Calculations on an O atom (bonded to 1 Ga and 2 Zn; 3.65 Å from the defect) at interstitial H (charge +1; as a hydroxyl; nearest metals In at 2.6 Å, Zn at 2.7 Å, In at 2.8 Å, Ga at 3.0 Å and In at 3.1 Å) in low-density a-InGaZnO₄ model with ρ = 5.53 g·cm⁻³ with r2SCAN (remark: not checked against measurements; a learned potential made the glass; without the cell's charged background, about 0.2 eV higher per unit of positive charge; with the core hole its sign may differ) yield an initial-state O 1s binding-energy shift (relative to its element's mean in the defect-free film) of -0.11 eV and an initial-state O 1s binding-energy shift (relative to the same atom without the defect) of 0.00 eV.
Calculations on O on C's site next to interstitial H in 4H-SiC [P63mc] (4H polytype, charge +1, on the C site with 4 Si at 1.88 to 1.90 Å, atom: O with 3 Si at 1.76 to 1.97 Å, part of the defect) with r2SCAN yield a Bader charge of O (ground state) of -1.67 e.